Relaxed structures from a DFT study of Cu at the Σ9 (114)[1-10] symmetric tilt grain boundary in fcc Ir

They can include metastable forms and reference structures, such as a clean host or a free molecule. Learned potentials proposed many of the starting structures, and made any amorphous part.

A periodic cell (CuIr199), relaxed in r2SCAN with the first 36 atoms held:
200
Lattice="10.8752 0 0 5.4376 11.5349 0 0 0 23.2829" pbc="T T T"
Ir 4.758 9.458 0.509
Ir 7.477 9.458 0.509
Ir 10.196 9.458 0.509
Ir 12.914 9.458 0.509
Ir 3.399 4.571 0.567
Ir 6.117 4.571 0.567
Ir 8.836 4.571 0.567
Ir 11.555 4.571 0.567
Ir 0.68 0.226 0.78
Ir 3.399 0.226 0.78
Ir 6.117 0.226 0.78
Ir 8.836 0.226 0.78
Ir 6.117 7.232 1.702
Ir 8.836 7.232 1.702
Ir 11.555 7.232 1.702
Ir 14.274 7.232 1.702
Ir 2.039 2.496 1.785
Ir 4.758 2.496 1.785
Ir 7.477 2.496 1.785
Ir 10.196 2.496 1.785
Ir 4.758 4.405 21.476
Ir 7.477 4.405 21.476
Ir 10.196 4.405 21.476
Ir 12.914 4.405 21.476
Ir 6.117 8.802 21.663
Ir 8.836 8.802 21.663
Ir 11.555 8.802 21.663
Ir 14.274 8.802 21.663
Ir 2.039 1.825 22.407
Ir 4.758 1.825 22.407
Ir 7.477 1.825 22.407
Ir 10.196 1.825 22.407
Ir 4.758 6.691 22.827
Ir 7.477 6.691 22.827
Ir 10.196 6.691 22.827
Ir 12.914 6.691 22.827
Ir 6.118 9.693 2.723
Ir 8.837 9.693 2.723
Ir 11.556 9.693 2.723
Ir 14.275 9.693 2.723
Ir 4.759 5.187 2.885
Ir 7.477 5.186 2.884
Ir 10.196 5.187 2.884
Ir 12.915 5.187 2.884
Ir 0.679 0.716 3.386
Ir 3.398 0.716 3.386
Ir 6.117 0.716 3.387
Ir 8.834 0.716 3.388
Ir 4.758 7.764 3.961
Ir 7.477 7.765 3.963
Ir 10.196 7.764 3.961
Ir 12.915 7.764 3.961
Ir 3.4 3.268 4.182
Ir 6.119 3.269 4.184
Ir 8.837 3.269 4.183
Ir 11.556 3.269 4.182
Ir 7.478 10.376 4.892
Ir 10.196 10.374 4.893
Ir 12.915 10.376 4.892
Ir 15.635 10.375 4.893
Ir 3.399 5.838 5.208
Ir 6.118 5.838 5.208
Ir 8.837 5.838 5.208
Ir 11.556 5.838 5.207
Ir 2.041 1.364 5.625
Ir 4.76 1.364 5.625
Ir 7.479 1.364 5.625
Ir 10.198 1.364 5.625
Ir 6.118 8.436 6.213
Ir 8.838 8.436 6.213
Ir 11.556 8.438 6.213
Ir 14.275 8.438 6.213
Ir 2.039 3.891 6.462
Ir 4.758 3.891 6.463
Ir 7.477 3.893 6.465
Ir 10.195 3.891 6.463
Ir 6.119 10.966 7.14
Ir 8.838 10.966 7.14
Ir 11.557 10.968 7.141
Ir 14.275 10.968 7.141
Ir 4.758 6.513 7.497
Ir 7.477 6.512 7.497
Ir 10.197 6.513 7.496
Ir 12.915 6.515 7.495
Ir 3.398 1.952 7.908
Ir 6.115 1.953 7.912
Ir 8.838 1.953 7.912
Ir 11.557 1.952 7.907
Ir 4.759 9.039 8.523
Ir 7.478 9.036 8.521
Ir 10.195 9.038 8.523
Ir 12.915 9.038 8.523
Ir 3.396 4.57 8.641
Ir 6.111 4.565 8.645
Ir 8.843 4.565 8.645
Ir 11.557 4.57 8.641
Ir 2.042 0.092 9.435
Ir 4.76 0.089 9.442
Ir 7.48 0.092 9.443
Ir 10.199 0.089 9.441
Ir 3.399 7.123 9.841
Ir 6.117 7.124 9.84
Ir 8.838 7.123 9.84
Ir 11.556 7.122 9.841
Ir 2.04 2.722 10.04
Ir 4.748 2.719 10.041
Ir 7.477 2.728 10.028
Ir 10.207 2.719 10.041
Ir 6.121 9.705 10.762
Ir 8.837 9.705 10.762
Ir 11.558 9.704 10.77
Ir 14.276 9.704 10.771
Ir 3.4 4.833 11.19
Ir 6.118 4.84 11.191
Ir 8.836 4.839 11.192
Ir 11.555 4.834 11.189
Ir 3.392 2.091 12.197
Ir 6.113 2.073 12.155
Ir 8.841 2.075 12.155
Ir 11.561 2.093 12.197
Ir 12.914 6.943 12.216
Ir 4.756 6.961 12.213
Ir 7.477 6.959 12.212
Ir 10.198 6.961 12.213
Ir 7.479 11.321 12.411
Ir 10.189 11.313 12.421
Ir 12.917 11.308 12.416
Ir 15.644 11.314 12.421
Ir 2.04 4.287 13.357
Ir 4.751 4.297 13.354
Ir 7.478 4.308 13.35
Ir 10.205 4.297 13.354
Ir 6.118 9.048 13.408
Ir 8.837 9.049 13.408
Ir 11.559 9.041 13.43
Ir 14.272 9.04 13.431
Cu 2.039 1.796 14.369
Ir 7.476 1.843 14.367
Ir 4.781 1.852 14.374
Ir 10.172 1.852 14.374
Ir 3.398 6.344 14.526
Ir 6.117 6.349 14.527
Ir 8.838 6.349 14.527
Ir 11.556 6.345 14.525
Ir 7.477 10.809 15.013
Ir 10.189 10.827 15.02
Ir 12.915 10.816 15.024
Ir 15.642 10.828 15.02
Ir 3.398 3.774 15.603
Ir 6.117 3.773 15.61
Ir 8.836 3.773 15.61
Ir 11.555 3.774 15.603
Ir 4.757 8.271 15.821
Ir 7.477 8.276 15.815
Ir 10.197 8.271 15.821
Ir 12.915 8.264 15.818
Ir 0.681 1.165 16.514
Ir 3.397 1.165 16.513
Ir 6.114 1.159 16.535
Ir 8.84 1.159 16.535
Ir 4.759 5.696 16.846
Ir 7.477 5.71 16.842
Ir 10.195 5.696 16.846
Ir 12.915 5.693 16.84
Ir 6.124 10.173 17.255
Ir 8.831 10.173 17.255
Ir 11.554 10.171 17.259
Ir 14.276 10.17 17.259
Ir 2.039 3.089 17.837
Ir 4.756 3.095 17.85
Ir 10.198 3.095 17.849
Ir 7.477 3.092 17.855
Ir 6.11 7.634 18.096
Ir 8.844 7.634 18.096
Ir 11.557 7.645 18.101
Ir 14.271 7.645 18.1
Ir 2.039 0.563 18.771
Ir 4.753 0.565 18.768
Ir 7.477 0.563 18.782
Ir 10.2 0.565 18.768
Ir 3.397 5.013 19.129
Ir 6.119 5.016 19.131
Ir 8.835 5.016 19.132
Ir 11.557 5.013 19.129
Ir 4.76 9.579 19.542
Ir 7.477 9.583 19.544
Ir 10.194 9.579 19.542
Ir 12.914 9.579 19.541
Ir 3.396 2.49 20.157
Ir 6.117 2.493 20.161
Ir 8.835 2.493 20.161
Ir 11.555 2.49 20.156
Ir 4.756 6.957 20.277
Ir 7.476 6.961 20.276
Ir 10.196 6.957 20.278
Ir 12.914 6.956 20.277
Ir 6.118 11.439 21.082
Ir 8.836 11.439 21.082
Ir 11.55 11.44 21.062
Ir 14.278 11.44 21.063

A periodic cell (CuIr199), relaxed in r2SCAN with the first 36 atoms held:
200
Lattice="10.8752 0 0 5.4376 11.5349 0 0 0 23.2829" pbc="T T T"
Ir 4.758 9.458 0.509
Ir 7.477 9.458 0.509
Ir 10.196 9.458 0.509
Ir 12.914 9.458 0.509
Ir 3.399 4.571 0.567
Ir 6.117 4.571 0.567
Ir 8.836 4.571 0.567
Ir 11.555 4.571 0.567
Ir 0.68 0.226 0.78
Ir 3.399 0.226 0.78
Ir 6.117 0.226 0.78
Ir 8.836 0.226 0.78
Ir 6.117 7.232 1.702
Ir 8.836 7.232 1.702
Ir 11.555 7.232 1.702
Ir 14.274 7.232 1.702
Ir 2.039 2.496 1.785
Ir 4.758 2.496 1.785
Ir 7.477 2.496 1.785
Ir 10.196 2.496 1.785
Ir 4.758 4.405 21.476
Ir 7.477 4.405 21.476
Ir 10.196 4.405 21.476
Ir 12.914 4.405 21.476
Ir 6.117 8.802 21.663
Ir 8.836 8.802 21.663
Ir 11.555 8.802 21.663
Ir 14.274 8.802 21.663
Ir 2.039 1.825 22.407
Ir 4.758 1.825 22.407
Ir 7.477 1.825 22.407
Ir 10.196 1.825 22.407
Ir 4.758 6.691 22.827
Ir 7.477 6.691 22.827
Ir 10.196 6.691 22.827
Ir 12.914 6.691 22.827
Ir 6.119 9.695 2.724
Ir 8.837 9.695 2.724
Ir 11.556 9.695 2.724
Ir 14.275 9.695 2.724
Ir 4.759 5.188 2.884
Ir 7.478 5.189 2.884
Ir 10.197 5.187 2.884
Ir 12.915 5.188 2.884
Ir 0.679 0.718 3.386
Ir 3.395 0.718 3.39
Ir 6.116 0.719 3.388
Ir 8.839 0.718 3.39
Ir 4.759 7.767 3.962
Ir 7.477 7.766 3.962
Ir 10.196 7.768 3.962
Ir 12.915 7.768 3.962
Ir 3.4 3.271 4.182
Ir 6.119 3.27 4.183
Ir 8.837 3.271 4.182
Ir 11.556 3.27 4.185
Ir 7.478 10.38 4.894
Ir 10.197 10.381 4.893
Ir 12.915 10.381 4.893
Ir 15.634 10.38 4.894
Ir 3.398 5.84 5.207
Ir 6.118 5.842 5.207
Ir 8.838 5.84 5.207
Ir 11.556 5.841 5.208
Ir 2.039 1.368 5.63
Ir 4.756 1.368 5.63
Ir 7.481 1.367 5.63
Ir 10.199 1.368 5.63
Ir 6.119 8.442 6.213
Ir 8.837 8.443 6.212
Ir 11.556 8.443 6.212
Ir 14.275 8.443 6.213
Ir 2.038 3.894 6.463
Ir 4.757 3.894 6.46
Ir 7.478 3.894 6.46
Ir 10.197 3.894 6.463
Ir 6.119 10.974 7.147
Ir 8.838 10.973 7.144
Ir 11.557 10.971 7.144
Ir 14.276 10.972 7.143
Ir 4.755 6.519 7.496
Ir 7.482 6.519 7.496
Ir 10.198 6.521 7.493
Ir 12.914 6.521 7.493
Ir 3.391 1.954 7.913
Ir 6.117 1.954 7.908
Ir 8.845 1.954 7.912
Ir 11.555 1.955 7.937
Ir 4.759 9.046 8.519
Ir 7.477 9.046 8.519
Ir 10.197 9.045 8.522
Ir 12.915 9.044 8.522
Ir 3.396 4.576 8.636
Ir 6.118 4.577 8.635
Ir 8.839 4.575 8.637
Ir 11.555 4.566 8.646
Ir 4.761 0.095 9.448
Ir 7.48 0.095 9.448
Ir 2.038 0.099 9.464
Ir 10.202 0.098 9.463
Ir 3.401 7.128 9.832
Ir 6.118 7.137 9.839
Ir 8.836 7.128 9.832
Ir 11.556 7.129 9.835
Ir 4.753 2.739 10.016
Ir 7.484 2.739 10.016
Ir 2.039 2.742 10.058
Ir 10.197 2.741 10.058
Ir 6.12 9.709 10.778
Ir 8.837 9.698 10.771
Ir 11.558 9.698 10.775
Ir 14.277 9.698 10.772
Ir 3.399 4.848 11.183
Ir 8.837 4.848 11.183
Ir 6.118 4.855 11.183
Ir 11.556 4.857 11.187
Ir 3.437 2.061 12.141
Ir 6.118 2.064 12.145
Ir 8.797 2.064 12.142
Cu 11.556 2.073 12.133
Ir 4.759 6.97 12.209
Ir 7.476 6.97 12.209
Ir 10.194 6.974 12.206
Ir 12.916 6.973 12.206
Ir 7.478 11.282 12.437
Ir 10.194 11.299 12.415
Ir 12.921 11.298 12.415
Ir 15.636 11.282 12.436
Ir 2.04 4.315 13.331
Ir 4.756 4.3 13.339
Ir 7.481 4.301 13.339
Ir 10.197 4.315 13.33
Ir 6.118 9.044 13.433
Ir 8.836 9.04 13.448
Ir 14.276 9.039 13.448
Ir 11.556 9.021 13.452
Ir 2.025 1.829 14.314
Ir 10.21 1.829 14.313
Ir 4.756 1.842 14.364
Ir 7.478 1.841 14.364
Ir 6.118 6.339 14.524
Ir 11.556 6.345 14.521
Ir 3.402 6.352 14.522
Ir 8.834 6.352 14.522
Ir 7.477 10.822 15.031
Ir 10.198 10.821 15.025
Ir 12.913 10.822 15.026
Ir 15.635 10.823 15.031
Ir 3.394 3.763 15.588
Ir 6.118 3.764 15.596
Ir 8.841 3.763 15.588
Ir 11.555 3.753 15.574
Ir 4.756 8.261 15.816
Ir 7.479 8.26 15.816
Ir 10.197 8.265 15.82
Ir 12.913 8.266 15.82
Ir 0.68 1.16 16.513
Ir 3.388 1.164 16.513
Ir 6.117 1.155 16.531
Ir 8.848 1.164 16.513
Ir 4.757 5.688 16.843
Ir 7.479 5.689 16.843
Ir 10.198 5.689 16.84
Ir 12.913 5.689 16.84
Ir 6.118 10.168 17.265
Ir 8.835 10.171 17.264
Ir 11.556 10.166 17.262
Ir 14.276 10.171 17.263
Ir 2.038 3.094 17.844
Ir 4.758 3.095 17.848
Ir 7.477 3.094 17.848
Ir 10.197 3.094 17.844
Ir 6.117 7.636 18.096
Ir 8.837 7.638 18.099
Ir 11.555 7.638 18.099
Ir 14.273 7.638 18.099
Ir 2.036 0.563 18.773
Ir 4.752 0.564 18.764
Ir 7.483 0.564 18.764
Ir 10.199 0.564 18.773
Ir 3.397 5.014 19.128
Ir 6.117 5.015 19.128
Ir 8.838 5.014 19.128
Ir 11.555 5.013 19.127
Ir 4.757 9.576 19.541
Ir 7.478 9.576 19.542
Ir 10.196 9.58 19.544
Ir 12.914 9.58 19.544
Ir 3.397 2.49 20.157
Ir 6.117 2.488 20.157
Ir 8.836 2.49 20.156
Ir 11.554 2.49 20.157
Ir 4.758 6.953 20.278
Ir 7.476 6.953 20.278
Ir 10.195 6.955 20.278
Ir 12.914 6.955 20.277
Ir 6.118 11.438 21.082
Ir 8.835 11.439 21.075
Ir 11.555 11.439 21.079
Ir 14.275 11.439 21.074

A periodic cell (CuIr199), relaxed in r2SCAN with the first 36 atoms held:
200
Lattice="10.8752 0 0 5.4376 11.5349 0 0 0 23.2829" pbc="T T T"
Ir 4.758 9.458 0.509
Ir 7.477 9.458 0.509
Ir 10.196 9.458 0.509
Ir 12.914 9.458 0.509
Ir 3.399 4.571 0.567
Ir 6.117 4.571 0.567
Ir 8.836 4.571 0.567
Ir 11.555 4.571 0.567
Ir 0.68 0.226 0.78
Ir 3.399 0.226 0.78
Ir 6.117 0.226 0.78
Ir 8.836 0.226 0.78
Ir 6.117 7.232 1.702
Ir 8.836 7.232 1.702
Ir 11.555 7.232 1.702
Ir 14.274 7.232 1.702
Ir 2.039 2.496 1.785
Ir 4.758 2.496 1.785
Ir 7.477 2.496 1.785
Ir 10.196 2.496 1.785
Ir 4.758 4.405 21.476
Ir 7.477 4.405 21.476
Ir 10.196 4.405 21.476
Ir 12.914 4.405 21.476
Ir 6.117 8.802 21.663
Ir 8.836 8.802 21.663
Ir 11.555 8.802 21.663
Ir 14.274 8.802 21.663
Ir 2.039 1.825 22.407
Ir 4.758 1.825 22.407
Ir 7.477 1.825 22.407
Ir 10.196 1.825 22.407
Ir 4.758 6.691 22.827
Ir 7.477 6.691 22.827
Ir 10.196 6.691 22.827
Ir 12.914 6.691 22.827
Ir 6.118 9.696 2.724
Ir 8.837 9.693 2.723
Ir 11.556 9.692 2.723
Ir 14.275 9.693 2.723
Ir 4.758 5.191 2.883
Ir 7.478 5.191 2.883
Ir 10.198 5.188 2.886
Ir 12.914 5.188 2.886
Ir 0.679 0.721 3.382
Ir 3.397 0.711 3.385
Ir 6.117 0.713 3.385
Ir 8.836 0.711 3.385
Ir 4.759 7.766 3.96
Ir 7.477 7.766 3.96
Ir 10.198 7.763 3.963
Ir 12.913 7.763 3.963
Ir 3.401 3.269 4.18
Ir 6.119 3.267 4.168
Ir 8.836 3.269 4.181
Ir 11.556 3.269 4.19
Ir 7.485 10.364 4.897
Ir 10.198 10.38 4.891
Ir 12.913 10.38 4.891
Ir 15.628 10.364 4.897
Ir 3.396 5.841 5.213
Ir 6.118 5.84 5.203
Ir 8.84 5.842 5.213
Ir 11.556 5.837 5.228
Ir 2.036 1.362 5.623
Ir 4.76 1.367 5.619
Ir 7.479 1.367 5.619
Ir 10.202 1.362 5.623
Ir 8.846 8.436 6.215
Ir 11.556 8.437 6.216
Ir 14.266 8.436 6.216
Ir 6.119 8.455 6.214
Ir 4.762 3.894 6.449
Ir 7.473 3.894 6.449
Ir 2.036 3.888 6.457
Ir 10.199 3.888 6.457
Ir 6.119 10.969 7.144
Ir 8.838 10.978 7.14
Ir 11.557 10.968 7.144
Ir 14.275 10.978 7.14
Ir 4.757 6.527 7.486
Ir 7.48 6.527 7.487
Ir 10.197 6.513 7.505
Ir 12.915 6.512 7.505
Ir 11.556 1.946 7.898
Ir 3.389 1.967 7.9
Ir 6.118 1.956 7.898
Ir 8.846 1.967 7.901
Ir 4.756 9.043 8.519
Ir 7.48 9.043 8.519
Ir 10.201 9.04 8.523
Ir 12.911 9.041 8.523
Ir 3.418 4.574 8.622
Ir 6.117 4.585 8.63
Ir 8.816 4.574 8.623
Cu 11.555 4.595 8.619
Ir 4.758 0.101 9.44
Ir 7.482 0.101 9.44
Ir 2.039 0.105 9.452
Ir 10.201 0.105 9.452
Ir 3.394 7.12 9.827
Ir 6.118 7.134 9.835
Ir 8.843 7.12 9.827
Ir 11.556 7.157 9.857
Ir 4.755 2.732 10.016
Ir 7.48 2.732 10.016
Ir 2.039 2.776 10
Ir 10.197 2.776 10
Ir 6.12 9.707 10.766
Ir 8.838 9.704 10.767
Ir 11.557 9.713 10.764
Ir 14.277 9.704 10.767
Ir 11.555 4.835 11.148
Ir 3.395 4.844 11.171
Ir 6.119 4.85 11.18
Ir 8.842 4.844 11.171
Ir 3.394 2.082 12.136
Ir 6.118 2.098 12.146
Ir 8.841 2.082 12.136
Ir 11.555 2.122 12.131
Ir 4.758 6.968 12.205
Ir 7.477 6.968 12.205
Ir 10.199 6.956 12.209
Ir 12.912 6.956 12.208
Ir 7.477 11.319 12.408
Ir 10.199 11.316 12.41
Ir 12.915 11.315 12.41
Ir 15.637 11.32 12.408
Ir 2.038 4.31 13.334
Ir 4.759 4.31 13.336
Ir 7.477 4.309 13.336
Ir 10.197 4.31 13.335
Ir 6.118 9.05 13.428
Ir 8.836 9.04 13.433
Ir 11.556 9.043 13.418
Ir 14.275 9.04 13.433
Ir 4.752 1.841 14.348
Ir 7.482 1.84 14.349
Ir 2.035 1.836 14.351
Ir 10.199 1.836 14.351
Ir 6.118 6.349 14.522
Ir 11.556 6.349 14.521
Ir 3.399 6.351 14.521
Ir 8.837 6.351 14.52
Ir 7.478 10.818 15.021
Ir 10.197 10.821 15.022
Ir 12.915 10.821 15.022
Ir 15.633 10.818 15.021
Ir 3.394 3.768 15.587
Ir 6.117 3.765 15.594
Ir 8.841 3.768 15.587
Ir 11.555 3.765 15.594
Ir 4.759 8.267 15.819
Ir 7.476 8.267 15.819
Ir 10.196 8.268 15.818
Ir 12.915 8.267 15.818
Ir 0.68 1.157 16.524
Ir 3.398 1.159 16.524
Ir 6.117 1.158 16.523
Ir 8.836 1.159 16.524
Ir 4.758 5.691 16.841
Ir 7.478 5.691 16.841
Ir 10.197 5.694 16.842
Ir 12.914 5.694 16.842
Ir 6.118 10.169 17.262
Ir 8.837 10.169 17.261
Ir 11.556 10.169 17.26
Ir 14.274 10.169 17.261
Ir 2.04 3.094 17.847
Ir 4.758 3.094 17.846
Ir 7.477 3.094 17.846
Ir 10.195 3.094 17.847
Ir 6.117 7.639 18.097
Ir 8.836 7.639 18.097
Ir 11.555 7.641 18.098
Ir 14.273 7.639 18.097
Ir 2.038 0.564 18.775
Ir 4.757 0.564 18.774
Ir 7.477 0.564 18.774
Ir 10.196 0.564 18.775
Ir 3.399 5.014 19.128
Ir 6.117 5.015 19.128
Ir 8.836 5.014 19.128
Ir 11.555 5.015 19.128
Ir 4.758 9.579 19.542
Ir 7.477 9.579 19.542
Ir 10.196 9.579 19.542
Ir 12.914 9.579 19.542
Ir 3.397 2.49 20.157
Ir 6.116 2.49 20.159
Ir 8.835 2.49 20.157
Ir 11.554 2.49 20.156
Ir 4.757 6.955 20.276
Ir 7.476 6.955 20.276
Ir 10.195 6.955 20.276
Ir 12.914 6.955 20.276
Ir 6.117 11.439 21.078
Ir 8.836 11.438 21.078
Ir 11.555 11.438 21.078
Ir 14.274 11.438 21.078

A periodic cell (CuIr199), relaxed in r2SCAN with the first 36 atoms held:
200
Lattice="10.8752 0 0 5.4376 11.5349 0 0 0 23.2829" pbc="T T T"
Ir 4.758 9.458 0.509
Ir 7.477 9.458 0.509
Ir 10.196 9.458 0.509
Ir 12.914 9.458 0.509
Ir 3.399 4.571 0.567
Ir 6.117 4.571 0.567
Ir 8.836 4.571 0.567
Ir 11.555 4.571 0.567
Ir 0.68 0.226 0.78
Ir 3.399 0.226 0.78
Ir 6.117 0.226 0.78
Ir 8.836 0.226 0.78
Ir 6.117 7.232 1.702
Ir 8.836 7.232 1.702
Ir 11.555 7.232 1.702
Ir 14.274 7.232 1.702
Ir 2.039 2.496 1.785
Ir 4.758 2.496 1.785
Ir 7.477 2.496 1.785
Ir 10.196 2.496 1.785
Ir 4.758 4.405 21.476
Ir 7.477 4.405 21.476
Ir 10.196 4.405 21.476
Ir 12.914 4.405 21.476
Ir 6.117 8.802 21.663
Ir 8.836 8.802 21.663
Ir 11.555 8.802 21.663
Ir 14.274 8.802 21.663
Ir 2.039 1.825 22.407
Ir 4.758 1.825 22.407
Ir 7.477 1.825 22.407
Ir 10.196 1.825 22.407
Ir 4.758 6.691 22.827
Ir 7.477 6.691 22.827
Ir 10.196 6.691 22.827
Ir 12.914 6.691 22.827
Ir 6.119 9.698 2.72
Ir 8.837 9.698 2.72
Ir 11.551 9.695 2.727
Ir 14.28 9.696 2.727
Ir 4.759 5.191 2.882
Ir 7.478 5.194 2.885
Ir 10.196 5.191 2.882
Ir 12.916 5.192 2.883
Ir 0.678 0.719 3.386
Ir 3.399 0.719 3.386
Ir 6.119 0.722 3.381
Ir 8.833 0.722 3.381
Ir 4.762 7.768 3.961
Ir 7.478 7.775 3.963
Ir 10.193 7.767 3.961
Ir 12.915 7.769 3.962
Ir 3.399 3.272 4.179
Ir 6.121 3.275 4.177
Ir 8.835 3.275 4.176
Ir 11.557 3.273 4.179
Ir 7.478 10.384 4.894
Ir 10.199 10.381 4.884
Ir 12.915 10.384 4.891
Ir 15.631 10.381 4.885
Ir 3.401 5.848 5.205
Ir 6.115 5.838 5.209
Ir 8.839 5.839 5.209
Ir 11.554 5.848 5.204
Ir 2.041 1.37 5.632
Ir 4.761 1.369 5.62
Ir 7.479 1.371 5.625
Ir 10.197 1.369 5.62
Ir 11.554 8.45 6.21
Ir 14.276 8.45 6.21
Ir 6.12 8.452 6.211
Ir 8.836 8.452 6.211
Ir 2.039 3.904 6.457
Ir 4.756 3.894 6.459
Ir 7.477 3.903 6.46
Ir 10.197 3.894 6.458
Ir 6.122 10.987 7.142
Ir 8.834 10.987 7.142
Ir 11.552 10.98 7.137
Ir 14.28 10.98 7.137
Ir 4.76 6.534 7.495
Ir 7.477 6.541 7.505
Ir 10.195 6.534 7.495
Ir 12.916 6.528 7.488
Ir 3.404 1.974 7.891
Ir 6.115 1.959 7.904
Ir 8.839 1.959 7.904
Ir 11.55 1.974 7.892
Ir 4.77 9.063 8.52
Ir 7.478 9.069 8.523
Ir 10.185 9.063 8.52
Ir 12.915 9.053 8.515
Ir 3.399 4.588 8.631
Ir 6.116 4.582 8.631
Ir 8.837 4.582 8.631
Ir 11.555 4.588 8.63
Ir 4.756 0.089 9.44
Ir 7.48 0.1 9.447
Ir 10.204 0.089 9.44
Cu 2.042 0.13 9.485
Ir 3.401 7.142 9.834
Ir 6.119 7.139 9.841
Ir 8.836 7.139 9.841
Ir 11.554 7.142 9.834
Ir 2.04 2.743 10.018
Ir 4.748 2.737 10.017
Ir 7.477 2.739 10.018
Ir 10.206 2.737 10.017
Ir 6.12 9.69 10.778
Ir 8.838 9.69 10.778
Ir 11.557 9.701 10.77
Ir 14.276 9.7 10.77
Ir 6.118 4.846 11.178
Ir 8.837 4.846 11.178
Ir 3.399 4.858 11.176
Ir 11.556 4.858 11.176
Ir 3.388 2.031 12.128
Ir 11.566 2.03 12.128
Ir 6.115 2.067 12.142
Ir 8.839 2.067 12.142
Ir 4.755 6.946 12.216
Ir 10.2 6.946 12.217
Ir 7.478 6.964 12.207
Ir 12.915 6.969 12.209
Ir 10.192 11.29 12.414
Ir 12.917 11.298 12.414
Ir 15.642 11.29 12.414
Ir 7.479 11.259 12.451
Ir 2.04 4.293 13.331
Ir 4.758 4.296 13.335
Ir 7.478 4.292 13.335
Ir 10.198 4.296 13.335
Ir 6.117 9.025 13.441
Ir 8.839 9.024 13.443
Ir 11.555 9.036 13.431
Ir 14.276 9.035 13.432
Ir 2.039 1.833 14.352
Ir 4.754 1.833 14.354
Ir 7.476 1.831 14.355
Ir 10.198 1.833 14.353
Ir 3.397 6.337 14.525
Ir 6.118 6.338 14.523
Ir 8.837 6.337 14.523
Ir 11.558 6.337 14.524
Ir 7.478 10.81 15.04
Ir 10.199 10.813 15.028
Ir 12.915 10.813 15.026
Ir 15.631 10.812 15.028
Ir 3.398 3.759 15.593
Ir 6.117 3.758 15.595
Ir 8.837 3.758 15.595
Ir 11.555 3.759 15.593
Ir 4.756 8.257 15.822
Ir 7.477 8.254 15.822
Ir 10.199 8.256 15.822
Ir 12.915 8.258 15.822
Ir 0.68 1.152 16.527
Ir 3.398 1.152 16.528
Ir 6.116 1.152 16.526
Ir 8.837 1.152 16.526
Ir 4.758 5.686 16.843
Ir 7.477 5.685 16.843
Ir 10.196 5.686 16.843
Ir 12.915 5.685 16.844
Ir 6.117 10.162 17.262
Ir 8.837 10.162 17.262
Ir 11.556 10.162 17.264
Ir 14.275 10.162 17.264
Ir 2.039 3.09 17.849
Ir 4.758 3.089 17.849
Ir 7.477 3.09 17.849
Ir 10.196 3.09 17.849
Ir 6.117 7.633 18.1
Ir 8.836 7.633 18.1
Ir 11.555 7.633 18.101
Ir 14.273 7.633 18.101
Ir 2.039 0.561 18.779
Ir 4.758 0.56 18.777
Ir 7.477 0.56 18.776
Ir 10.195 0.56 18.777
Ir 3.399 5.011 19.13
Ir 6.117 5.011 19.13
Ir 8.836 5.011 19.13
Ir 11.555 5.011 19.13
Ir 4.758 9.576 19.545
Ir 7.477 9.576 19.542
Ir 10.197 9.576 19.544
Ir 12.915 9.576 19.543
Ir 3.398 2.488 20.159
Ir 6.117 2.488 20.158
Ir 8.835 2.488 20.159
Ir 11.554 2.488 20.159
Ir 4.757 6.952 20.278
Ir 7.476 6.953 20.278
Ir 10.195 6.953 20.279
Ir 12.914 6.952 20.279
Ir 6.117 11.436 21.08
Ir 8.836 11.436 21.08
Ir 11.555 11.436 21.08
Ir 14.274 11.436 21.08
